Relaxed structures from a DFT study of S substituting for Si at the coincidence interface of tetragonal MoSi2(110) with O-terminated α-quartz SiO2(0001)

They can include metastable forms and reference structures, such as a clean host or a free molecule. Learned potentials proposed many of the starting structures, and made any amorphous part.

A slab (Mo47O84SSi128, net moment 1.7 μB), relaxed in r2SCAN with the first 48 atoms held:
260
Lattice="13.5521 0 0 6.7438 11.755 0 0 0 35.76" pbc="T T F"
Si 11.735 5.017 15.068
Si 16.52 6.663 15.313
Si 7.005 3.799 15.428
Si 12.997 10.16 15.391
Si 10.858 0.272 15.528
Si 2.146 1.629 15.549
O 11.549 3.495 15.582
Si 7.978 8.313 15.636
O 16.354 5.294 16.173
O 13.618 8.91 16.209
O 2.365 0.235 16.319
O 11.591 6.006 16.345
O 16.378 7.924 16.29
O 7.434 2.557 16.372
O 6.739 5.064 16.422
O 17.234 10.795 16.534
O 12.468 11.173 16.567
O 11.331 1.356 16.683
O 1.94 2.75 16.739
O 8.478 7.139 16.692
O 7.2 9.367 16.652
Si 11.523 3.014 17.177
Si 16.282 5.297 17.862
Si 13.972 9.064 17.891
Si 16.12 10.508 17.946
Si 11.7 5.409 17.984
Si 7.162 2.565 18.054
Si 7.144 5.148 18.103
Si 9.457 6.569 18.131
Si 7.121 10.484 18.069
Si 11.685 10.558 18.084
Mo 9.457 11.721 18.245
Si 2.705 2.8 18.276
Mo 13.926 4.008 18.313
Mo 7.139 7.89 18.349
Mo 16.287 7.909 18.286
Mo 18.447 11.67 18.331
Mo 7.171 0.005 18.384
Mo 4.936 3.928 18.43
Mo 9.439 3.941 18.351
Si 13.987 6.564 18.393
Mo 11.673 7.933 18.424
Si 9.317 1.348 18.528
Si 4.974 1.372 18.454
Si 4.962 6.47 18.463
Si 9.544 9.224 18.472
Si 18.451 9.164 18.571
Si 13.327 1.708 18.715
O 4.016 2.94 6.503
O 4.984 1.686 6.69
O 13.778 0.622 6.863
O 8.919 5.313 6.886
O 5.433 7.739 6.85
O 11.011 8.502 6.966
O 15.112 11.373 7.111
O 15.073 5.35 7.188
O 7.626 11.167 7.712
Si 4.432 2.479 7.996
O 8.367 6.206 8.113
O 17.596 9.544 8.066
O 11.451 7.615 8.238
O 15.632 4.367 8.335
Si 5.095 8.264 8.332
Si 9.086 4.778 8.403
O 16.236 9.175 8.429
Si 13.546 0.546 8.461
Si 10.579 8.976 8.452
Si 15.376 10.635 8.486
Si 14.601 5.572 8.723
O 5.465 3.345 8.868
O 3.418 1.701 8.967
O 8.16 3.588 8.965
O 9.077 8.892 8.962
O 12.121 0.214 9.081
O 10.515 4.703 9.111
O 6.396 8.837 9.109
O 13.121 5.21 9.181
O 11.347 10.199 9.179
O 4.347 7.209 9.311
O 14.044 10.125 9.27
O 14.309 1.578 9.435
O 16.228 11.61 9.481
O 15.197 6.769 9.617
Si 6.766 3.547 9.796
Si 7.783 8.753 9.908
Si 11.768 5.089 10.046
Si 2.24 1.772 10.06
Si 12.686 10.219 10.106
Si 10.924 0.046 10.151
Si 16.658 7.014 10.31
O 6.63 4.956 10.573
O 7.831 7.361 10.731
O 6.847 2.321 10.839
O 2.3 3.21 10.777
O 11.475 6.477 10.83
O 7.869 9.999 10.948
O 10.85 1.415 11.001
O 12.664 11.577 10.994
O 2.45 0.578 11.141
O 11.972 3.873 11.102
O 3.41 5.647 11.137
O 12.573 8.932 11.082
O 18 10.537 11.127
O 16.55 8.272 11.333
Si 7.287 6.073 11.529
Si 6.496 1.088 11.807
Si 2.719 4.364 11.816
Si 12.037 7.618 11.831
Si 11.323 2.637 11.919
Si 8.5 11.105 11.93
Si 17.296 9.471 12.122
O 8.594 5.43 12.247
O 14.877 4.826 12.497
O 7.879 0.685 12.564
O 6.132 6.502 12.575
O 13.292 7.015 12.644
O 10.002 3.186 12.688
O 3.794 3.757 12.849
O 10.802 8.069 12.797
O 7.251 11.658 12.805
O 5.359 1.563 12.87
O 12.452 2.072 12.941
O 9.652 10.469 12.882
O 16.195 10.282 13.002
O 18.442 8.819 13.081
Si 9.337 4.508 13.335
Si 14.186 5.939 13.437
Si 15.328 11.48 13.645
Si 13.248 0.924 13.745
Si 4.567 2.67 13.743
Si 5.538 7.473 13.715
Si 10.365 9.305 13.743
O 10.549 5.352 14.018
O 15.357 6.734 14.197
O 8.231 4.088 14.432
O 13.205 5.15 14.446
O 11.714 9.811 14.478
O 14.146 10.862 14.539
O 12.172 0.048 14.616
O 9.581 0.607 14.607
O 4.424 6.691 14.581
O 6.829 7.838 14.638
O 14.325 1.654 14.708
O 3.459 1.942 14.673
O 5.637 3.47 14.652
O 9.278 8.841 14.869
Mo 1.567 1.972 20.51
Si 8.338 3.293 20.509
Si 12.817 3.395 20.536
Si 6.065 4.569 20.544
Si 10.573 4.592 20.457
Si 15.079 4.616 20.506
Si 10.585 7.221 20.545
Si 15.122 7.235 20.525
Si 8.279 8.5 20.546
Si 12.828 8.546 20.52
Si 8.316 11.127 20.501
Si 12.836 11.111 20.511
Si 17.319 11.126 20.502
Si 8.298 0.642 20.613
Si 3.796 0.655 20.553
Mo 6.054 1.978 20.623
Mo 10.601 1.964 20.598
Si 3.813 3.317 20.58
Mo 3.802 5.921 20.625
Mo 8.318 5.917 20.556
Mo 12.84 5.933 20.57
Si 6.076 7.206 20.589
Si 17.306 8.512 20.628
Mo 6.063 9.819 20.628
Mo 10.552 9.836 20.634
Mo 15.096 9.819 20.621
Si 12.838 0.568 20.683
Mo 2.675 0.039 22.832
Si 4.949 1.336 22.801
Si 9.483 1.341 22.789
Si 13.991 1.349 22.829
Si 2.663 2.637 22.83
Si 7.19 2.636 22.828
Si 11.712 2.641 22.844
Mo 4.931 3.941 22.844
Mo 9.459 3.94 22.814
Mo 13.967 3.94 22.812
Si 7.198 5.258 22.804
Si 11.714 5.263 22.79
Si 16.225 5.25 22.848
Si 4.917 6.547 22.827
Si 9.425 6.548 22.784
Si 13.951 6.561 22.778
Mo 11.699 7.861 22.826
Si 9.441 9.171 22.81
Si 13.963 9.181 22.795
Si 18.489 9.176 22.848
Si 11.704 10.476 22.831
Si 16.206 10.472 22.815
Mo 7.206 0.036 22.851
Mo 11.727 0.031 22.86
Mo 7.177 7.867 22.857
Mo 16.225 7.862 22.857
Si 7.173 10.463 22.855
Si 8.332 3.306 25.049
Si 10.554 4.61 25.041
Si 15.116 7.238 25.038
Si 3.794 0.653 25.054
Si 8.329 0.688 25.116
Si 12.862 0.696 25.138
Mo 1.554 1.991 25.081
Mo 6.062 1.98 25.094
Mo 10.613 1.996 25.128
Si 12.864 3.312 25.146
Si 6.039 4.575 25.1
Si 15.087 4.591 25.139
Mo 3.792 5.887 25.093
Mo 8.305 5.906 25.069
Mo 12.851 5.92 25.074
Si 6.043 7.215 25.14
Si 10.589 7.223 25.071
Si 8.313 8.493 25.105
Si 12.827 8.523 25.095
Si 17.369 8.535 25.123
Mo 6.033 9.834 25.13
Mo 10.572 9.807 25.054
Mo 15.072 9.845 25.051
Si 8.301 11.128 25.077
Si 12.831 11.14 25.122
Si 17.346 11.128 25.114
Si 3.813 3.288 25.154
Mo 9.455 3.977 27.23
Si 11.637 5.234 27.223
Mo 16.261 7.946 27.214
Mo 9.405 11.71 27.204
Mo 7.192 0.085 27.317
Si 4.878 1.194 27.291
Si 7.25 2.68 27.264
Si 7.134 5.199 27.314
Si 9.488 6.587 27.321
Si 14.026 6.665 27.274
Mo 7.175 7.796 27.309
Mo 11.743 7.801 27.286
Si 9.518 9.136 27.33
Si 11.654 10.393 27.342
Si 16.139 10.512 27.307
Mo 11.703 0.053 27.402
Si 2.65 2.437 27.368
Mo 4.933 3.86 27.388
Mo 13.949 4.02 27.37
Si 16.251 5.447 27.382
Si 4.911 6.548 27.421
Si 14.003 9.235 27.352
Si 7.241 10.347 27.353
Si 14.011 1.316 27.485
Si 9.459 1.389 27.5
Mo 11.72 2.639 27.504
Mo 18.476 9.143 27.741
Si 6.067 1.96 29.131
Si 2.688 3.936 29.099
Si 12.784 5.93 29.141
Si 8.315 5.883 29.203
Si 6.492 11.134 29.479
S 17.95 10.588 29.585

A slab (Mo47O84Si129, net moment 1.7 μB), relaxed in r2SCAN with the first 48 atoms held:
260
Lattice="13.5521 0 0 6.7438 11.755 0 0 0 35.76" pbc="T T F"
Si 11.735 5.017 15.068
Si 16.52 6.663 15.313
Si 7.005 3.799 15.428
Si 12.997 10.16 15.391
Si 10.858 0.272 15.528
Si 2.146 1.629 15.549
O 11.549 3.495 15.582
Si 7.978 8.313 15.636
O 16.354 5.294 16.173
O 13.618 8.91 16.209
O 2.365 0.235 16.319
O 11.591 6.006 16.345
O 16.378 7.924 16.29
O 7.434 2.557 16.372
O 6.739 5.064 16.422
O 17.234 10.795 16.534
O 12.468 11.173 16.567
O 11.331 1.356 16.683
O 1.94 2.75 16.739
O 8.478 7.139 16.692
O 7.2 9.367 16.652
Si 11.523 3.014 17.177
Si 16.282 5.297 17.862
Si 13.972 9.064 17.891
Si 16.12 10.508 17.946
Si 11.7 5.409 17.984
Si 7.162 2.565 18.054
Si 7.144 5.148 18.103
Si 9.457 6.569 18.131
Si 7.121 10.484 18.069
Si 11.685 10.558 18.084
Mo 9.457 11.721 18.245
Si 2.705 2.8 18.276
Mo 13.926 4.008 18.313
Mo 7.139 7.89 18.349
Mo 16.287 7.909 18.286
Mo 18.447 11.67 18.331
Mo 7.171 0.005 18.384
Mo 4.936 3.928 18.43
Mo 9.439 3.941 18.351
Si 13.987 6.564 18.393
Mo 11.673 7.933 18.424
Si 9.317 1.348 18.528
Si 4.974 1.372 18.454
Si 4.962 6.47 18.463
Si 9.544 9.224 18.472
Si 18.451 9.164 18.571
Si 13.327 1.708 18.715
O 4.019 2.939 6.504
O 4.985 1.683 6.69
O 5.429 7.739 6.849
O 13.776 0.624 6.862
O 8.92 5.308 6.886
O 11.012 8.505 6.966
O 15.117 11.377 7.11
O 15.073 5.351 7.187
O 7.624 11.167 7.71
Si 4.433 2.477 7.997
O 8.366 6.202 8.111
O 17.595 9.544 8.067
O 11.451 7.614 8.236
O 15.633 4.367 8.333
Si 5.093 8.264 8.332
Si 9.086 4.775 8.403
O 16.235 9.176 8.428
Si 13.544 0.546 8.46
Si 10.578 8.975 8.453
Si 15.376 10.636 8.485
Si 14.601 5.572 8.723
O 5.467 3.34 8.871
O 3.416 1.7 8.966
O 8.161 3.584 8.967
O 9.075 8.889 8.96
O 12.118 0.212 9.079
O 10.515 4.703 9.112
O 6.395 8.835 9.108
O 13.121 5.207 9.18
O 11.343 10.195 9.185
O 4.345 7.208 9.311
O 14.041 10.125 9.263
O 14.307 1.576 9.436
O 16.225 11.609 9.484
O 15.196 6.768 9.617
Si 6.767 3.546 9.797
Si 7.782 8.754 9.907
Si 11.769 5.09 10.046
Si 2.239 1.771 10.06
Si 12.687 10.22 10.106
Si 10.923 0.046 10.152
Si 16.657 7.013 10.31
O 6.63 4.96 10.569
O 7.83 7.363 10.734
O 6.849 2.327 10.848
O 2.296 3.21 10.775
O 11.478 6.482 10.826
O 7.869 10.001 10.945
O 10.852 1.417 10.999
O 12.667 11.582 10.987
O 2.451 0.579 11.141
O 11.971 3.877 11.105
O 3.409 5.647 11.137
O 12.581 8.936 11.087
O 17.998 10.538 11.129
O 16.549 8.273 11.332
Si 7.288 6.073 11.529
Si 6.499 1.087 11.808
Si 2.721 4.362 11.815
Si 12.041 7.619 11.83
Si 11.324 2.638 11.919
Si 8.5 11.105 11.929
Si 17.297 9.47 12.122
O 8.595 5.428 12.244
O 14.881 4.822 12.503
O 7.883 0.68 12.561
O 6.134 6.497 12.578
O 13.293 7.01 12.642
O 10.002 3.184 12.689
O 3.801 3.751 12.841
O 10.806 8.069 12.796
O 7.252 11.659 12.805
O 5.363 1.557 12.877
O 12.453 2.072 12.941
O 9.651 10.467 12.881
O 16.197 10.278 13.006
O 18.444 8.816 13.078
Si 9.337 4.507 13.334
Si 14.187 5.937 13.438
Si 15.329 11.478 13.646
Si 13.248 0.924 13.745
Si 4.569 2.668 13.742
Si 5.539 7.471 13.714
Si 10.366 9.304 13.742
O 10.549 5.351 14.017
O 15.357 6.735 14.197
O 8.23 4.089 14.431
O 13.206 5.15 14.447
O 11.713 9.812 14.478
O 14.146 10.862 14.539
O 12.171 0.048 14.615
O 9.581 0.607 14.607
O 4.424 6.691 14.581
O 6.829 7.838 14.638
O 14.324 1.654 14.71
O 3.457 1.943 14.67
O 5.636 3.469 14.653
O 9.279 8.839 14.868
Mo 1.567 1.972 20.508
Si 8.337 3.293 20.509
Si 12.816 3.395 20.533
Si 6.065 4.569 20.543
Si 10.571 4.593 20.456
Si 15.079 4.616 20.505
Si 10.585 7.222 20.544
Si 15.124 7.236 20.526
Si 8.279 8.502 20.546
Si 12.829 8.548 20.522
Si 8.316 11.128 20.501
Si 12.837 11.111 20.512
Si 17.318 11.126 20.503
Si 8.299 0.642 20.616
Si 3.796 0.655 20.554
Mo 6.054 1.977 20.625
Mo 10.6 1.964 20.597
Si 3.813 3.317 20.579
Mo 3.802 5.922 20.625
Mo 8.318 5.919 20.552
Mo 12.84 5.934 20.569
Si 6.075 7.207 20.588
Si 17.305 8.512 20.629
Mo 6.064 9.819 20.627
Mo 10.553 9.836 20.636
Mo 15.095 9.82 20.627
Si 12.836 0.567 20.683
Mo 2.674 0.042 22.832
Si 4.95 1.335 22.805
Si 9.483 1.343 22.796
Si 13.992 1.35 22.828
Si 2.663 2.637 22.826
Si 7.19 2.634 22.828
Si 11.709 2.643 22.841
Mo 4.93 3.942 22.844
Mo 9.454 3.944 22.808
Mo 13.968 3.94 22.807
Si 7.198 5.259 22.798
Si 11.711 5.261 22.787
Si 16.224 5.251 22.842
Si 4.915 6.549 22.826
Si 9.425 6.55 22.778
Si 13.95 6.56 22.774
Mo 11.703 7.864 22.828
Si 9.44 9.173 22.811
Si 13.97 9.183 22.808
Si 18.487 9.177 22.846
Si 11.705 10.478 22.835
Si 16.206 10.471 22.825
Mo 7.209 0.032 22.86
Mo 11.721 0.033 22.858
Mo 7.178 7.863 22.853
Mo 16.224 7.864 22.861
Si 7.176 10.464 22.857
Si 8.331 3.311 25.049
Si 10.554 4.605 25.038
Si 15.104 7.218 25.024
Si 3.788 0.646 25.06
Si 8.333 0.689 25.119
Si 12.859 0.7 25.107
Mo 1.553 1.99 25.084
Mo 6.06 1.979 25.097
Mo 10.604 2.021 25.117
Si 6.038 4.575 25.083
Si 15.085 4.582 25.119
Mo 3.788 5.886 25.091
Mo 8.308 5.909 25.066
Mo 12.845 5.912 25.064
Si 6.046 7.22 25.141
Si 10.59 7.227 25.063
Si 8.309 8.498 25.106
Si 12.825 8.522 25.096
Si 17.375 8.545 25.135
Mo 6.048 9.828 25.097
Mo 10.572 9.807 25.055
Mo 15.089 9.832 25.097
Si 8.296 11.118 25.091
Si 12.836 11.138 25.131
Si 17.358 11.129 25.139
Si 3.81 3.282 25.153
Si 12.845 3.3 25.155
Si 11.628 5.248 27.205
Mo 9.394 11.695 27.217
Mo 7.196 0.094 27.323
Mo 11.72 0.091 27.328
Si 4.873 1.185 27.296
Si 7.241 2.683 27.259
Mo 9.443 4.005 27.255
Si 7.125 5.198 27.28
Si 9.489 6.625 27.299
Si 13.995 6.633 27.253
Mo 7.18 7.801 27.326
Mo 11.744 7.812 27.276
Mo 16.23 7.906 27.256
Si 9.489 9.148 27.327
Si 11.644 10.395 27.348
Si 14.004 1.314 27.449
Si 9.481 1.437 27.448
Si 2.643 2.418 27.394
Mo 4.932 3.864 27.374
Mo 13.948 4.013 27.355
Si 16.246 5.416 27.372
Si 4.908 6.522 27.397
Si 13.989 9.245 27.364
Si 7.141 10.42 27.357
Si 16.179 10.621 27.421
Mo 11.751 2.661 27.585
Mo 18.46 9.142 27.724
Si 6.053 1.981 29.13
Si 2.692 3.931 29.112
Si 12.822 5.777 29.145
Si 8.315 5.873 29.163
Si 16.233 9.147 29.398
Si 17.883 10.764 29.542

A slab (Mo47O84SSi128, net moment 1.5 μB), relaxed in r2SCAN with the first 48 atoms held:
260
Lattice="13.5521 0 0 6.7438 11.755 0 0 0 35.76" pbc="T T F"
Si 11.735 5.017 15.068
Si 16.52 6.663 15.313
Si 7.005 3.799 15.428
Si 12.997 10.16 15.391
Si 10.858 0.272 15.528
Si 2.146 1.629 15.549
O 11.549 3.495 15.582
Si 7.978 8.313 15.636
O 16.354 5.294 16.173
O 13.618 8.91 16.209
O 2.365 0.235 16.319
O 11.591 6.006 16.345
O 16.378 7.924 16.29
O 7.434 2.557 16.372
O 6.739 5.064 16.422
O 17.234 10.795 16.534
O 12.468 11.173 16.567
O 11.331 1.356 16.683
O 1.94 2.75 16.739
O 8.478 7.139 16.692
O 7.2 9.367 16.652
Si 11.523 3.014 17.177
Si 16.282 5.297 17.862
Si 13.972 9.064 17.891
Si 16.12 10.508 17.946
Si 11.7 5.409 17.984
Si 7.162 2.565 18.054
Si 7.144 5.148 18.103
Si 9.457 6.569 18.131
Si 7.121 10.484 18.069
Si 11.685 10.558 18.084
Mo 9.457 11.721 18.245
Si 2.705 2.8 18.276
Mo 13.926 4.008 18.313
Mo 7.139 7.89 18.349
Mo 16.287 7.909 18.286
Mo 18.447 11.67 18.331
Mo 7.171 0.005 18.384
Mo 4.936 3.928 18.43
Mo 9.439 3.941 18.351
Si 13.987 6.564 18.393
Mo 11.673 7.933 18.424
Si 9.317 1.348 18.528
Si 4.974 1.372 18.454
Si 4.962 6.47 18.463
Si 9.544 9.224 18.472
Si 18.451 9.164 18.571
Si 13.327 1.708 18.715
O 4.013 2.945 6.504
O 4.98 1.69 6.686
O 5.432 7.738 6.85
O 13.776 0.626 6.862
O 8.92 5.312 6.884
O 11.011 8.504 6.966
O 15.114 11.376 7.111
O 15.075 5.349 7.189
O 7.625 11.171 7.709
Si 4.432 2.481 7.995
O 8.367 6.206 8.109
O 17.595 9.545 8.064
O 11.451 7.615 8.238
O 15.634 4.367 8.337
Si 5.095 8.265 8.332
Si 9.087 4.779 8.402
O 16.236 9.177 8.429
Si 13.545 0.549 8.46
Si 10.579 8.977 8.453
Si 15.377 10.636 8.485
Si 14.602 5.573 8.724
O 5.468 3.344 8.868
O 3.418 1.702 8.967
O 8.162 3.588 8.965
O 9.076 8.893 8.961
O 12.12 0.214 9.081
O 10.516 4.706 9.11
O 6.397 8.838 9.107
O 13.122 5.21 9.181
O 11.346 10.198 9.181
O 4.347 7.21 9.312
O 14.044 10.126 9.268
O 14.308 1.579 9.434
O 16.227 11.611 9.482
O 15.197 6.771 9.616
Si 6.767 3.547 9.796
Si 7.783 8.754 9.907
Si 11.769 5.091 10.046
Si 2.24 1.772 10.059
Si 12.687 10.221 10.106
Si 10.924 0.047 10.152
Si 16.658 7.014 10.31
O 6.629 4.957 10.572
O 7.83 7.36 10.729
O 6.85 2.324 10.842
O 2.299 3.208 10.78
O 11.477 6.48 10.829
O 10.852 1.416 11.002
O 7.868 9.997 10.95
O 12.665 11.58 10.99
O 2.451 0.576 11.138
O 11.971 3.876 11.103
O 3.41 5.646 11.135
O 12.577 8.936 11.085
O 17.999 10.537 11.127
O 16.55 8.272 11.333
Si 7.287 6.073 11.528
Si 6.497 1.089 11.807
Si 2.719 4.364 11.816
Si 12.039 7.62 11.831
Si 11.323 2.638 11.919
Si 8.499 11.105 11.93
Si 17.296 9.471 12.123
O 8.594 5.431 12.246
O 14.877 4.827 12.497
O 7.88 0.684 12.564
O 6.133 6.502 12.575
O 13.291 7.015 12.646
O 10.002 3.186 12.688
O 3.795 3.758 12.849
O 10.802 8.071 12.795
O 7.25 11.661 12.803
O 5.359 1.564 12.87
O 12.452 2.075 12.943
O 9.65 10.471 12.884
O 16.195 10.281 13.003
O 18.442 8.819 13.081
Si 9.336 4.508 13.334
Si 14.185 5.939 13.437
Si 15.328 11.48 13.645
Si 13.248 0.926 13.744
Si 4.567 2.671 13.743
Si 5.538 7.473 13.715
Si 10.364 9.306 13.743
O 10.549 5.352 14.017
O 15.357 6.734 14.197
O 8.23 4.089 14.431
O 13.206 5.149 14.446
O 11.714 9.812 14.478
O 14.146 10.862 14.54
O 12.171 0.049 14.614
O 9.581 0.608 14.608
O 4.424 6.691 14.581
O 6.829 7.838 14.638
O 14.325 1.654 14.709
O 3.458 1.942 14.671
O 5.637 3.469 14.653
O 9.279 8.84 14.87
Mo 1.566 1.972 20.507
Si 8.338 3.292 20.509
Si 12.815 3.395 20.533
Si 6.067 4.569 20.542
Si 10.572 4.592 20.457
Si 15.077 4.617 20.504
Si 10.585 7.223 20.544
Si 15.122 7.237 20.522
Si 8.279 8.502 20.546
Si 12.828 8.548 20.523
Si 8.316 11.128 20.501
Si 12.838 11.11 20.515
Si 17.317 11.126 20.5
Si 8.3 0.642 20.618
Si 3.796 0.653 20.556
Mo 6.054 1.976 20.625
Mo 10.6 1.963 20.603
Si 3.815 3.317 20.575
Mo 3.802 5.922 20.621
Mo 8.318 5.918 20.555
Mo 12.839 5.934 20.57
Si 6.077 7.207 20.586
Si 17.306 8.514 20.628
Mo 6.064 9.821 20.628
Mo 10.552 9.836 20.637
Mo 15.095 9.82 20.628
Si 12.835 0.569 20.687
Mo 2.672 0.044 22.837
Si 4.951 1.333 22.807
Si 9.484 1.339 22.805
Si 13.992 1.353 22.828
Si 2.667 2.641 22.801
Si 7.191 2.631 22.828
Si 11.71 2.642 22.846
Mo 4.932 3.941 22.84
Mo 9.457 3.939 22.812
Mo 13.969 3.942 22.808
Si 7.199 5.257 22.8
Si 11.715 5.264 22.789
Si 16.224 5.252 22.837
Si 4.917 6.55 22.819
Si 9.425 6.548 22.779
Si 13.95 6.564 22.771
Mo 11.7 7.864 22.829
Si 9.44 9.174 22.811
Si 13.968 9.183 22.817
Si 18.489 9.182 22.844
Si 11.7 10.477 22.84
Si 16.21 10.475 22.825
Mo 7.207 0.034 22.861
Mo 11.725 0.031 22.865
Mo 7.176 7.868 22.857
Mo 16.227 7.862 22.852
Si 7.174 10.465 22.859
Si 8.33 3.298 25.046
Si 10.553 4.603 25.028
Si 15.111 7.239 25.027
Si 3.792 0.65 25.058
Si 8.335 0.674 25.128
Si 12.846 0.686 25.087
Mo 1.561 1.999 25.074
Mo 6.059 1.974 25.1
Mo 10.614 2.002 25.137
Si 3.816 3.292 25.136
Si 6.038 4.574 25.089
Si 15.085 4.604 25.108
Mo 3.788 5.888 25.078
Mo 8.31 5.896 25.065
Mo 12.855 5.921 25.072
Si 6.042 7.209 25.126
Si 10.584 7.223 25.067
Si 8.31 8.487 25.1
Si 12.821 8.527 25.103
Si 17.368 8.542 25.098
Mo 6.034 9.835 25.134
Mo 10.559 9.813 25.065
Mo 15.073 9.841 25.066
Si 8.295 11.117 25.111
Si 12.835 11.136 25.138
Si 12.831 3.311 25.175
Si 17.344 11.129 25.196
Si 13.937 1.526 27.229
Mo 9.47 3.967 27.233
Si 11.631 5.256 27.184
Mo 16.262 7.939 27.184
Mo 7.188 0.079 27.331
Si 4.875 1.177 27.3
Si 2.694 2.462 27.35
Si 7.244 2.673 27.261
Si 7.131 5.178 27.299
Si 9.487 6.59 27.329
Si 13.996 6.69 27.299
Mo 7.163 7.754 27.286
Mo 11.722 7.819 27.275
Si 9.495 9.12 27.349
Mo 9.357 11.716 27.267
Mo 11.757 0.113 27.405
Si 9.476 1.382 27.433
Mo 4.932 3.851 27.378
Mo 13.945 4.06 27.353
Si 16.246 5.441 27.364
Si 4.912 6.512 27.398
Si 14.005 9.24 27.367
Si 7.207 10.233 27.372
Si 11.628 10.399 27.351
Si 16.127 10.534 27.566
Mo 11.689 2.686 27.701
Mo 18.418 9.107 27.713
Si 0.586 0.11 29.047
Si 6.05 1.994 29.136
Si 2.647 3.937 29.098
Si 12.784 5.798 29.148
Si 8.334 5.816 29.187
S 17.608 10.575 29.347
